formula & symmetry & method & remark & net magnetic moment μ [μ_B/atom] \\
\hline
CuPd$_{2}$Er$_{5}$ & I4/mcm & DFT (r2SCAN) & 4f moments left out & 0.00 \\
MnCH$_{3}$PO$_{3}$·H$_{2}$O & Pmn2$_{1}$ & r2SCAN+U+rVV10 & - & 0.00 \\
Ni$_{2}$CaSi$_{2}$ & I4/mmm & DFT (r2SCAN) & - & 0.00 \\
RhMg$_{2}$LiF$_{8}$ & P$\bar{4}$2$_{1}$m & DFT (r2SCAN) & - & 0.00 \\
D019 Cd$_{3}$Mg & - & r2SCAN+rVV10 & - & 0.00 \\
IrNaS$_{2}$ & R$\bar{3}$m & r2SCAN+rVV10 & - & 0.00 \\
SnAl$_{4}$InRh$_{6}$ & P4/mmm & DFT (r2SCAN) & - & 0.00 \\
AlMn$_{9}$ & P4/nmm & DFT (r2SCAN) & - & 0.00 \\